Formula  Symmetry  Case  Functional  Remark  Result
rock-salt lead(II) selenide  Fm-3m  interstitial aluminum atom  r²SCAN+rVV10  -  d_min(Al–Se), q = +3 2.40 angstrom
3C-silicon carbide  -  carbon monovacancy neighboring an interstitial hydrogen atom, 3C polytype, charge 0, C2v symmetry  RPBE at r²SCAN's lattice  -  ⟨d(H–Si)⟩ over 2 Si neighbors of the defect H 1.634 angstrom
α-cristobalite SiO2(101) with 4.9 single silanols per nm²  -  C atom (in C4H12N2P; bonded to 3 H and N; one of 4 alike) of the adsorbed product of the step O-H* + P(NMe2)3 → O-P(NMe2)2* + HNMe2, coverage 0.61 per nm²  r²SCAN+rVV10  the product may have lower forms  d_min(C–H) 1.09 angstrom; longest C-H bond distance 1.10 angstrom; internuclear distance of the carbon-nitrogen bond 1.46 angstrom; height z (z = 0 at the top heavy atom of the adsorbate-free surface) 2.0 angstrom
wurtzite gallium(III) nitride  P63mc  substitutional germanium impurity at the gallium site neighboring the nitrogen self-interstitial, net spin 2 μB at charge +2 and 1 μB at charge +1  HISS  the pair isn't bound at some charges; such values missed their lab check  free-to-bound emission linewidth at 0 K (electron capture in charge state +2) 0.55 eV
monoclinic HfO2  P21/c  Nb on Hf's site next to Sc on Hf's site, charge +1, spin 1/2, about C1 symmetry, nucleus: Hf with 7 O at 2.05 to 2.23 Å, 2.23 Å from the atom with the most spin  r²SCAN on HSE06 geometries  -  spin-up minus spin-down electron count in the atom's Voronoi cell -0.012 electrons
α-phase Al2O3(0001) surface after hydroxylation, with an areal density of bridging OH of 15.3 nm⁻²  -  reaction O-H* + FeCp2 → O-Fe(C5H5)* + CpH (first ligand exchange), 1.37 nm² cell  rev-vdW-DF2//r²SCAN+rVV10  not checked against measurements  precursor-state adsorption energy before reaction (negative = bound) -0.65 eV; reaction energy from separated reactants to separated products 2.05 eV; reaction energy at the most stable site found, from separated reactants to separated products 1.65 eV; reaction energy from separated reactants to adsorbed products, before desorption 1.79 eV; energy cost of desorbing the gaseous product from the surface 0.26 eV
amorphous In-Zn-O with In:Zn = 1:5  -  Zn atom (neighbours O at 1.94, 1.97 and 2.09 Å; H at 1.66 Å; nearest metal Zn at 2.46 Å; 1.66 Å from the defect) at interstitial H (charge -1; as H on metal; nearest metals Zn at 1.7 Å, Zn at 1.7 Å, Zn at 2.6 Å, In at 2.6 Å and In at 3.3 Å)  HSE06 on r²SCAN geometries  such values missed their lab check; a learned potential made the glass; usually not the lowest form at this charge  QCC C_Q for Zn-67 22.6 MHz; quadrupolar asymmetry 0.59
amorphous In-Ga-O with In:Ga = 1:1  -  O atom (bonded to 1 In and 2 Ga at 1.81 to 2.10 Å), defect-free, quenched sample 6  DFT-r2SCAN  such values missed their lab check; a learned potential made the glass  ¹⁷O quadrupole coupling C_Q (eQV_zz/h) 5.15 MHz; quadrupolar asymmetry 0.32
In-Ga-Zn oxide (amorphous, 1:4:1 metal atomic ratio)  -  H atom (of a hydroxyl; nearest O at 0.997 and 1.74 Å; its O has Ga at 1.97 Å (which has 5 O), In at 2.15 Å (6 O), Zn at 2.21 Å (5 O)) at interstitial H (charge +1; as a hydroxyl; nearest metals Zn at 2.5 Å, Ga at 2.6 Å, In at 2.6 Å, Ga at 2.8 Å and Ga at 2.8 Å)  DFT-r2SCAN  such values missed their lab check, which had only other elements; a learned potential made the glass; includes a lasting rearrangement of the glass  nuclear quadrupole coupling constant C_Q of ²H 0.202 MHz; quadrupolar asymmetry 0.06
Si2H6* → SiH3SiH2* + H* on Br-precovered, Si-terminated TaSi2(10-12) (7.9 Br/nm²)  -  1.53 nm² cell  rev-vdW-DF2  this method missed its lab check on clean surfaces' barriers; the layer has a lower arrangement that the search missed; the saddle has no imaginary mode on a rigid slab; the surface itself rearranges; the layer rearranges into a higher form than its reference, and a lower one may exist; may include a further rebuilding of the surface; DFT didn't follow the whole path  apparent activation energy relative to the gas-phase reactant 0.73 eV
rearranged form of bare β-Si3N4(0001)  -  recoil ejection of Si from the surface, kick 25° from the outward normal at a random open azimuth to the Si atom, which has 3 Si-N bonds to the surface and lies 0.66 Å below the highest atom, 1.50 nm² cell at 0 K  RPBE on r²SCAN geometries  not checked against measurements  frozen-geometry removal energy E_rem of neutral Si 12.21 eV
monoclinic ZrO2  P21/c  Ca on Zr's site next to Ta on Zr's site, charge -2, spin 1/2, about C1 symmetry, nucleus: Zr with 7 O at 1.98 to 2.34 Å, 3.9 Å from the atom with the most spin  DFT-HSE06  hardly checked against measurements for such a metal; the isotropic part is numerically unsure by about 3 MHz; the isotropic part lacks core polarization  isotropic component of the ⁹¹Zr hyperfine tensor 6.19 MHz
silver solute at the Σ7 CSL symmetric tilt boundary (321)[-111] in fcc rhodium  -  one solute atom per 0.81 nm²  DFT-r2SCAN  only its sign was checked against measurements; the host has moments that may be an artifact  Rice-Wang change in work of separation per solute atom, solute left in its as-cleaved position (negative if embrittling) -0.79 eV; ΔW_sep (solute at its as-cleaved surface site) -0.16 J m-2
CH2CCH2 adsorbed on Ni-terminated δ-Ni2Si(100) (axes b < a < c) precovered with 1.9 Cl per nm²  -  1.05 nm² cell  optB88-vdW//rev-vdW-DF2  the same calculation in rev-vdW-DF2 missed its lab check on clean surfaces; the layer rearranges into a higher form than its reference, and a lower one may exist  adsorption energy E_ads (negative = bound) -1.39 eV; adsorption energy difference from the bare surface (positive if weaker) 0.24 eV
the gas-phase dissociation ZrCp(OH)2 → ZrCp(OH) + OH  -  -  CCSD(T)//ωB97X-D3(BJ)  not checked against measurements  bond strength (BDE, 0 K) 5.51 eV
molybdenum interstitial in amorphous La2Si2O7  -  charge +1, mean over cells' lowest sites  DFT-r2SCAN  this method missed its lab check; a learned potential made the glass  minimum interatomic distance to Mo 2.06 angstrom
decomposition of adsorbed HCOOH to adsorbed HCO and adsorbed OH on Mo(321) with 6.3 preadsorbed Br atoms per nm²  -  1.11 nm² cell  RPBE//rev-vdW-DF2  not checked against measurements  reaction energy for separately adsorbed reactants and products -1.62 eV
adsorbate-free Al(111)  -  surface Al atom (bonded to 9 Al, and to O of the adsorbate; level with the adsorbate-free surface's top heavy atom; one of 2 alike) beside reacted NO (split into N (on Al) and O (on Al)), coverage 0.91 per nm²  r²SCAN on r²SCAN+rVV10 geometries  other products may be lower  Bader charge on Al in the ground state 0.64 e; Bader charge of Al with the core hole (hole charge included) -0.56 e
substitutional Zn impurity at a lattice site 5.4 Å beneath the (100) surface of Cu  -  -  r²SCAN+rVV10 on rescaled rev-vdW-DF2 geometries  the same calculation in rev-vdW-DF2 missed its lab check on pure metals  substitutional energy of Zn at the Cu site (μ_Zn and μ_Cu from the pure solids) -0.27 eV
hafnon (hafnium orthosilicate)  -  substitutional palladium impurity at the hafnium site  DFT-HSE06  this charge state isn't settled  d_min(Pd–O), q = +2 1.90 angstrom; Pd off-site displacement, q = +2 0.45 angstrom; d_min(Pd–O), q = 0 1.94 angstrom; Pd off-site displacement, q = 0 0.46 angstrom; d_min(Pd–O), q = -1 2.01 angstrom; Pd off-site displacement, q = -1 0.37 angstrom
cubic diamond (carbon)  -  substitutional boron atom neighboring a substitutional tin atom, charge +1, atom: Sn with 6 C at 1.90 to 2.48 Å and 1 B at 2.01 Å, part of the defect  PBEsol ΔSCF on r²SCAN geometries  such values missed their lab check, which had only other elements; one k-point can split like atoms by about 0.3 eV  Sn 3d XPS chemical shift vs. Sn on the C site (q = 0) 1.76 eV
bare θ-TaN(0001), ending in Ta  -  ordered monolayer of the phosphonic acid C10H6F17O3P (R-PO(OH)2 → RPO3H* + ½ H2, R = 1H,1H,2H,2H-perfluorodecyl)  r²SCAN+rVV10 on rev-vdW-DF2 geometries  not checked against measurements; the uncoated surface has a lower, rebuilt form; a small difference, which magnifies errors; at one density or more, a packing that reacted further is lower, so the layer may not last  ΔE per added molecule (2.69 → 3.36 molecules/nm², ΔE < 0 favorable) -3.3 eV
amorphous In-Ga-Zn oxide (In:Ga:Zn = 3:2:1)  -  O atom (bonded to 2 In and 1 Ga; to 3 In and 1 Ga without the defect; 3.80 Å from the defect) at interstitial H (charge +1; as a hydroxyl; nearest metals In at 2.5 Å, In at 2.5 Å, In at 2.6 Å, In at 3.1 Å and Ga at 3.3 Å)  DFT-r2SCAN  not checked against measurements; a learned potential made the glass; without the cell's charged background, about 0.2 eV higher per unit of positive charge; with the core hole its sign may differ  O 1s binding energy shift in the initial-state approximation, relative to the O mean in the pristine film 0.41 eV; O 1s binding energy shift without final-state effects, relative to the same atom in the absence of the defect 0.11 eV
amorphous-phase La2Hf2O7  -  reaction Hf-O + NH3 → Hf-NH2 + H-O of one molecule with one Hf-O bond, at one 2.02 Å bond picked as typical, with the attacked Hf bonded to 6 O, and the leaving O to 2 Hf and 1 La at angles of 104° and 138° to the bond  rev-vdW-DF2 on r²SCAN+rVV10 geometries  barely checked against measurements; a learned potential made the glass; other bonds change too; probably about 0.2 eV too low, to judge by coupled cluster on molecules; the search is unsure in glasses with a metal; the attacked bond doesn't fully break  reaction barrier measured from the free molecule and the empty glass 2.29 eV
Si22C22O33H66 model of organosilicate glass (SiCOH) with a methyl-to-silicon ratio of 1  -  reaction Si-CH3 + H2S → Si-SH + CH4 of one molecule with one Si-CH3 bond, at one 1.84 Å bond picked as typical, with the attacked Si bonded to O at 1.62, O at 1.63, O at 1.63 and C at 1.84 Å, and the leaving C to 3 H and 1 Si at angles of 111°, 111° and 111° to the bond  r²SCAN+rVV10  this method missed its lab check on reaction energies; the glass is a bond-switching model  final-state energy relative to the free reactant molecule and pristine glass (by-product in the gas phase, negative if exoergic) -0.66 eV
H elimination from cyclo[C(CH3)CH2CH2CHCH]* giving MeCpH* + H* on Ir(100)  -  MeCpH: 1-methylcyclopentadiene  harmonic transition-state theory on RPBE//rev-vdW-DF2  -  log10 of the forward rate coefficient in s⁻¹ at 200 °C 11.8; log10 of the forward rate coefficient in s⁻¹ at 300 °C 12.0; log10 of the forward rate coefficient in s⁻¹ at 400 °C 12.2; 300 °C reverse rate constant per site at unit coverages, log10(k/s⁻¹) 4.9
SiH3N(CH3)2* → SiH2N(CH3)2* + H* on Ni-precovered Ni/Si-terminated NiSi(111) (7.8 Ni/nm²)  -  1.16 nm² cell  rev-vdW-DF2  this method missed its lab check on clean surfaces' barriers; the clean surface's value is doubtful; it binds differently on the clean surface  transition-state destabilisation relative to the clean surface, both energies referenced to the gas (positive = less stable) -1.20 eV
the reaction CH3C(CH3)NCH* → CH3C(CH3)N* + CH* on Al-terminated NiAl(100)  -  -  rev-vdW-DF2  a structure isn't fully relaxed  carbon-nitrogen distance in the activated complex (bond being broken) 1.85 angstrom; magnitude of the imaginary vibrational wavenumber at the saddle point, slab kept rigid 379 cm-1; net Bader charge of the adsorbate at the transition state -2.29 e; zero-point energy correction to the forward activation energy -0.13 eV
gaseous Rh(iPr-amd)(C2H4)  -  name: (N,N'-diisopropylacetamidinato)(ethylene)rhodium  r²SCAN-D4//ωB97X-D3(BJ)  not checked against measurements  VIE 6.36 eV; adiabatic ionisation potential (AIP) 6.15 eV; VEA 0.30 eV; electron affinity (adiabatic) 0.89 eV; vertical detachment energy of the anion 1.49 eV
zinc-blende SiGe  -  substitutional phosphorus impurity at the germanium site neighboring an interstitial oxygen atom, an ordered alloy, charge 0, spin 1/2, about Cs symmetry, nucleus: Ge with 4 Si at 2.40 to 2.41 Å, 7.86 Å from the atom with the most spin, mean of 4 alike  DFT-HSE06  this charge is never the stable one; probably depends on the cell's size; sensitive to the k-mesh; rough, as it's sensitive to the k-mesh; the isotropic part lacks core polarization  smallest-magnitude principal value of the ⁷³Ge hyperfine tensor -12.0 MHz; intermediate-magnitude principal value of the ⁷³Ge hyperfine tensor -12.3 MHz; principal ⁷³Ge HFCC of greatest magnitude -12.8 MHz
HZO  Pc  oxygen divacancy, on the O site with 2 Hf + 2 Zr neighbours at a mean 2.19 Å and the O site with 2 Hf + 2 Zr neighbours at a mean 2.19 Å, net spin 1 μB at charge +1 and 0 μB at charge 0, in a metastable form at charge +1  DFT-HSE06  -  (+1/0) level relative to the valence band maximum 3.88 eV; (+1/0) level's depth below the conduction band minimum 1.74 eV
free-standing (001) slab of antipolar orthorhombic (Pbca) Hf0.5Zr0.5O2 with 6 cation layers  -  indexed on a 10.0 × 5.2 × 5.1 Å cell, Hf and Zr in alternate planes, bare, doped with 1 Sr for Hf and 1 O vacancy per 53 Å² cell, dopants in the second cation layer  r²SCAN+rVV10  not checked against measurements; includes a lasting rearrangement of the host  solution energy E_sol referenced to NaCl-type SrO and monoclinic HfO2 -0.144 eV per Sr; doping-induced change in the vacuum level difference (dopant-side surface minus opposite surface) 2.04 eV